BaLa2Se4 (Fd-3m) was studied in DFT (PBEsol), where its calculated band gap equals 2.1 eV.
Within WC, IrRhP₂S₂ (P2₁) is found to have a calculated band gap of 1.7 eV.
CsCl-type CoSi (Pm-3m) was studied in DFT (PBEsol), where its calculated band gap equals 0.0 eV.
Ta3PtN (Pm-3m) (on the lattice of V3PtN) was studied in DFT-LDA, where its calculated band gap equals 0.0 eV.
Within DFT-LDA, Ti₄RhPd (P4/mmm) (-3% biaxial strain in the (001) plane) is found to have a calculated band gap of 0.0 eV.
NaCuC₂ (P4/mmm) (+0.5% uniaxial strain along [100]) was studied in DFT (PBEsol), where its calculated band gap equals 0.9 eV.
Al5PAs2Sb2 (Imm2) was studied in DFT (PBEsol), where its calculated band gap equals 0.9 eV.
Within hybrid DFT (HSE06), LiVCoAl (F4̄3m) (-1.2% biaxial strain in the (001) plane) is found to have a calculated band gap of 0.8 eV.
ZnCdGeSe4 (I-4) was studied in hybrid DFT (HSE06), where its calculated band gap equals 2.5 eV.
Ag₂CdSiSe₄ (I4̄2m) (+0.5% uniaxial strain along [001]) was studied in hybrid DFT (HSE06), where its calculated band gap equals 1.3 eV.
Within HSE12s, HfPtPd₂ (P4/mmm) is found to have a calculated band gap of 0.0 eV.
Cd2Zn3Te5 (I-4m2) was studied in LMBJ, where its calculated band gap equals 2.0 eV. When Cd0.4Zn0.6Te (alloy, zinc blende, F-43m) is measured, the optical gap is 1.7 eV (film, direct; thermally evaporated, annealed at 400 C in Ar, UV-VIS-NIR spectroscopy).
ordered MgS₀.₆Se₀.₄ (Cm) (-1.2% biaxial strain in the (001) plane) was studied in r2SCAN+rVV10, where its calculated band gap equals 3.4 eV.
CaLaNi₂Si₄ (Amm2) (+3% biaxial strain in the (100) plane) was studied in DFT (r2SCAN), where its calculated band gap equals 0.0 eV.
LaCu₂HgSi (I4mm) (on the lattice of LaZn2HgSi) was studied in HISS, where its calculated band gap equals 0.0 eV.
W2Nb (Cmcm) (+2.4% biaxial strain in the (100) plane) was studied in DFT-LDA, where its calculated band gap equals 0.0 eV.